{"compound": "otherwise H-covered Si(110)", "system": "band of the Si-H stretch of SiH bonded to three Si (2 modes per cell) at the reacting site after the step SiH2Cl2(g) → SiH2Cl* + Cl* (at two bonded surface atoms (bare Si and bare Si)), 1.3 nm² cell", "method": "r2SCAN+rVV10", "remark": "the product may have lower forms", "ω_harm (intensity-weighted mean) [cm^-1]": 2173, "anharmonic frequency (Morse estimate) [cm^-1]": 2094, "harmonic wavenumber with deuterium substituted for hydrogen [cm^-1]": 1562}
{"compound": "OH-terminated amorphous SiO2 (4.1 OH nm⁻²)", "system": "band of the bend of OH bonded to Si (one mode per cell) at the reacting site after the step O-H* + O-Hf(NEtMe)3* → (O)2Hf(NEtMe)2* + HNEtMe (earlier: Hf(NEtMe)4 binds at O-H and loses NEtMe as HNEtMe), A_cell = 1.5 nm²", "method": "PBEsol", "remark": "such values missed their lab check in r2SCAN+rVV10; one small patch, and a learned potential made the glass; the product may have lower forms", "harmonic wavenumber [cm^-1]": 917}